Computed values

HSE06 hybrid DFT predicts that CuAlSi2As4 (space group #112) has a κ_lat (a axis, 300 K, HSE06 BTE) of 28.02 W m⁻¹ K⁻¹, a HSE06 phonon thermal conductivity in the b direction at 300 K from Boltzmann transport theory of 28.02 W m⁻¹ K⁻¹, a HSE06 lattice thermal conductivity κ_lat in the c direction at 300 K from the phonon Boltzmann equation of 25.08 W m⁻¹ K⁻¹, a Λ50 at 300 K (phonon BTE, HSE06) of 352.9 nm, a mean lattice contribution to the thermal conductivity at 300 K with all elements monoisotopic (Boltzmann equation, HSE06) of 27.44 W m⁻¹ K⁻¹ and a fractional four-phonon scattering rate Γ4/Γ_tot of heat-carrying phonons at 300 K from the HSE06 Boltzmann transport equation (BTE) of 11.8 %.
G0W0@r2SCAN, before the exciton predicts that ZnBe3Se4 (space group #121) has a one-shot GW bandgap before subtracting the exciton binding energy of 4.17 eV.